DFT results

Formula & Space group & Method & Result & expt. \\
\hline
O$_3$RbSeTl & #147 & DFT (r2SCAN) & density 5.46 g/cm³; energy above competing phases -2 meV/atom; cohesive energy 3.55 eV/atom & - \\
Fe2Se3 & Pmmn & DFT-PBE & density 4.57 g/cm³; energy above competing phases 121 meV/atom; cohesive energy 3.76 eV/atom; states at Fermi level 0.29 per eV per atom & - \\
cubic Mg$_3$Ru$_2$ & P4$_1$32, no. 213 & DFT (r2SCAN) & density 5.53 g/cm³; energy above competing phases -136 meV/atom; cohesive energy 3.68 eV/atom; states at Fermi level 0.36 per eV per atom & - \\
AgFe(SO4)2 & C2/m & r2SCAN+U & density 3.86 g/cm³ & - \\
tetragonal Os$_4$RhIr$_4$ & I4/mmm, no. 139 & DFT-PBE & density 20.98 g/cm³; energy above competing phases 18 meV/atom; cohesive energy 7.63 eV/atom; states at Fermi level 0.73 per eV per atom & - \\
tetragonal magnesium thioaluminate & I-42m, no. 121 & DFT-PBE & density 2.19 g/cm³; energy above competing phases 26 meV/atom; cohesive energy 4.12 eV/atom & - \\
Cs2O3(ClO4) & Amm2 & DFT (r2SCAN) & density 3.52 g/cm³; energy above competing phases 46 meV/atom; cohesive energy 2.97 eV/atom & - \\
LiFeF4 & P21212 & r2SCAN+U & density 3.54 g/cm³; energy above competing phases 3 meV/atom & - \\
monoclinic Zr$_2$Os$_2$Si & C2/c, no. 15 & DFT-PBE & density 10.78 g/cm³; energy above competing phases 247 meV/atom; cohesive energy 7.24 eV/atom; states at Fermi level 0.64 per eV per atom & - \\
tetragonal TlCuO & I-4m2, no. 119 & r2SCAN+rVV10 & density 8.63 g/cm³; energy above competing phases 30 meV/atom; cohesive energy 3.69 eV/atom & - \\
cubic KMn$_4$PCl$_6$ & F-43m, no. 216 & r2SCAN+U & density 2.31 g/cm³ & - \\
orthorhombic caesium lead bromide & Pnma, no. 62 & r2SCAN+rVV10 & density 5.23 g/cm³; energy above competing phases -3 meV/atom; cohesive energy 3.16 eV/atom & density = 4.87 g/cm³ (orthorhombic, 300 K) \\
wurtzite-derived Mg$_2$SbN$_3$ & - & r2SCAN+rVV10 & density 4.38 g/cm³; cohesive energy 4.05 eV/atom & - \\
rhombohedral NaPbP$_2$Se$_6$ & R3, no. 146 & DFT (r2SCAN) & density 4.60 g/cm³; cohesive energy 3.01 eV/atom; states at Fermi level 0.415 per eV per atom & - \\
rhombohedral Sr$_3$NiCmO$_6$ & R-3c, no. 167 & DFT (r2SCAN) & density 7.07 g/cm³; cohesive energy 5.49 eV/atom; states at Fermi level 0.498 per eV per atom & - \\
orthorhombic LaNbO$_3$ & Pnma, no. 62 & DFT (r2SCAN) & density 6.89 g/cm³; energy above competing phases 162 meV/atom; cohesive energy 6.84 eV/atom & - \\
orthorhombic ordered Hf$_{0.5}$Zr$_{0.5}$B$_4$ & Amm2, no. 38 & DFT (r2SCAN) & density 6.75 g/cm³; cohesive energy 6.66 eV/atom; states at Fermi level 0.039 per eV per atom & - \\
rhombohedral Pb$_4$SnTeS$_4$ & R3m, no. 160 & r2SCAN+rVV10 & density 7.34 g/cm³; energy above competing phases 28 meV/atom; cohesive energy 3.65 eV/atom & - \\
orthorhombic ordered Na$_{0.375}$Li$_{0.625}$F & F222, no. 22 & DFT-PBEsol & density 2.71 g/cm³ & - \\
VCoSb & F-43m & DFT (r2SCAN) & density 7.84 g/cm³; energy above competing phases 53 meV/atom; cohesive energy 4.16 eV/atom; states at Fermi level 0.96 per eV per atom & - \\
Zn2FeTaO6 & R3 & DFT (r2SCAN) & density 7.23 g/cm³; energy above competing phases 46 meV/atom; cohesive energy 5.39 eV/atom & - \\
hexagonal tungsten dinitride & P-6m2, no. 187 & DFT (r2SCAN) & density 12.32 g/cm³; energy above competing phases 108 meV/atom; cohesive energy 6.21 eV/atom & WN2 (phase not stated): density = 7.7 g/cm³ (298 K) \\
orthorhombic Eu$_2$FeP$_2$ & Ibam, no. 72 & DFT (r2SCAN) & density 6.18 g/cm³; energy above competing phases 63 meV/atom; cohesive energy 4.22 eV/atom; states at Fermi level 0.20 per eV per atom & - \\
VOF2 & Ima2 & r2SCAN+U+rVV10 & density 3.41 g/cm³ & VOF2 (phase not stated): density = 3.396 g/cm³ (293 K, pycnometry) \\